Formula	Space group	System	Functional	E_ads(S) from BEEF-vdW [eV]
Ag3As	Pmmn	(101) surface, slab: large	BEEF-vdW, on RPBE's structures	0.05